revPBE gives Ga6P3Sb2As (C2) a m_e* of 0.04 m_0.
RPBE predicts that GaAl4As5 (Imm2) has a m_e* of 0.10 m_0.